Crystal & Space group & System & Method & Remark & Result \\
\hline
trigonal TiPdGe & P31m & Ru$_\text{Ti}$ center, 1 out of 9 & r²SCAN & - & unit-cell edge length a 6.548 angstrom; length of lattice vector c 3.745 angstrom; average of the 11 shortest interatomic distances from the doping site 2.836 angstrom; volume change per atom -0.727 % \\
monoclinic BaLaAuTe$_3$ & P2$_1$/m & - & PBEsol & - & unit-cell edge length a 9.310 angstrom; b-axis length 4.515 angstrom; length of lattice vector c 9.990 angstrom \\
tetragonal VPd$_5$As & P4/mmm & P$_\text{As}$ center, 1 out of 4 & r²SCAN & - & unit-cell edge length a 3.939 angstrom; length of lattice vector c 6.920 angstrom; average of the 8 shortest interatomic distances from the doping site 2.441 angstrom; volume change per atom -1.043 % \\
tetragonal Pd$_6$ZnBi & P4/mmm & - & r²SCAN & - & unit-cell edge length a 4.008 angstrom; length of lattice vector c 7.895 angstrom \\
wolframite-type scandium niobate & - & Mn$_\text{Nb}$ center, 1 out of 4 & HSE06 & - & unit-cell edge length a 4.778 angstrom; b-axis length 5.591 angstrom; length of lattice vector c 5.069 angstrom; average of the 6 shortest interatomic distances from the doping site 1.883 angstrom; volume change per atom -2.433 % \\
MgIr$_2$Zn$_6$ & - & film, in (11$\bar{2}$0) orientation,, thickness ≈ 7 Å, indexed as {10-10} in the underlying hexagonal cell & PBEsol & - & unit-cell edge length a 4.998 angstrom; b-axis length 6.826 angstrom; mean NN distance 2.492 angstrom; thickness t measured between outermost atomic centres 6.103 angstrom \\
Mn2Zr2CGe2 & I4/mmm & - & r²SCAN & - & unit-cell edge length a 3.947 angstrom; length of lattice vector c 14.01 angstrom; crystal density 6.843 g cm⁻³; mean NN distance 2.282 angstrom; shortest nearest-neighbor distance 1.973 angstrom \\
rhombohedral rubidium hydrosulfide & R3m & - & HSE06 & - & unit-cell edge length a 5.224 angstrom; length of lattice vector c 10.39 angstrom; crystal density 2.405 g cm⁻³; mean NN distance 1.912 angstrom; shortest nearest-neighbor distance 1.344 angstrom \\
alpha-La$_2$W$_2$O$_9$ & - & Na$_\text{La}$ center (site 1 of 2), 1 out of 4 & HSE06 & - & unit-cell edge length a 7.119 angstrom; b-axis length 7.496 angstrom; length of lattice vector c 7.267 angstrom; average of the 9 shortest interatomic distances from the doping site 2.773 angstrom; volume change per atom 2.621 % \\
monoclinic cobalt metaborate & C2/c & Sb$_\text{Co}$ center, 12.5% Sb doping & HSE06 & not the ground state & unit-cell edge length a 9.551 angstrom; b-axis length 5.659 angstrom; length of lattice vector c 4.430 angstrom; average of the 6 shortest interatomic distances from the doping site 2.277 angstrom; volume change per atom 2.940 % \\
α-vanadium pentoxide & - & Zn$_\text{V}$ center, 1 out of 8 & r²SCAN & - & unit-cell edge length a 3.530 angstrom; b-axis length 11.91 angstrom; length of lattice vector c 4.150 angstrom; average of the 5 shortest interatomic distances from the doping site 2.003 angstrom; volume change per atom -2.244 % \\
orthorhombic ordered GaP$_{0.75}$Sb$_{0.25}$ & Amm2 & - & r²SCAN & - & unit-cell edge length a 3.974 angstrom; b-axis length 7.962 angstrom; length of lattice vector c 11.26 angstrom \\
Ti6PtSn & Pm-3 & Au substituting for Pt, 1 in 4 & r²SCAN & - & unit-cell edge length a 5.127 angstrom; average of the 12 shortest interatomic distances from the doping site 2.879 angstrom; volume change per atom 0.499 % \\
orthorhombic Sc$_3$Co$_2$Si$_3$ & Cmcm & Zn$_\text{Si}$ center (next to 3 Co, 5 Sc and 1 Si), 1 out of 18 & r²SCAN & - & unit-cell edge length a 3.923 angstrom; b-axis length 9.896 angstrom; length of lattice vector c 12.78 angstrom; average of the 9 shortest interatomic distances from the doping site 2.649 angstrom; volume change per atom 0.422 % \\
Nb2MoCN2 & P3m1 & Sb substituting for Nb (next to 3 C and 3 N), 1 in 8 & r²SCAN & - & unit-cell edge length a 2.946 angstrom; length of lattice vector c 8.706 angstrom; average of the 6 shortest interatomic distances from the doping site 2.396 angstrom; volume change per atom 1.693 % \\
C15 GdNi$_2$ & - & Ca$_\text{Gd}$ center, 12.5% Ca doping & PBEsol & - & unit-cell edge length a 7.076 angstrom; average of the 16 shortest interatomic distances from the doping site 2.972 angstrom; volume change per atom -0.047 % \\